formula & symmetry & system & theory & remark & result \\
\hline
bixbyite In$_2$O$_3$ & Ia$\bar{3}$ & Ga at the In position, S6-symmetric In site, neutral & GGA-PBEsol & - & on-site IFC of Ga (softest axis) 8.5 eV/Å²; middle eigenvalue of the on-site force-constant matrix of Ga 12.8 eV/Å²; maximum principal value of the onsite force-constant tensor Φ$_{ii}$ of the gallium atom 12.8 eV/Å² \\
diamond cubic Si & - & substitutional Ga dopant, charge -1 & GGA-PBEsol & - & diagonal element of the isotropic on-site force-constant matrix of Ga 10.8 eV/Å² \\
zinc-blende AlP & F-43m & Ga on Al's site, neutral & r²SCAN & - & diagonal element of the isotropic on-site force-constant matrix of Ga 10.3 eV/Å² \\
zincblende SiC & - & Ga at the C position, charge +2, 3 unpaired electrons & HSE06 & its small supercell probably lowers the symmetry; from a small supercell, whose images affect the defect strongly & on-site IFC of Ga (softest axis) 15.6 eV/Å²; middle eigenvalue of the on-site force-constant matrix of Ga 15.6 eV/Å²; maximum principal value of the onsite force-constant tensor Φ$_{ii}$ of the gallium atom 15.7 eV/Å² \\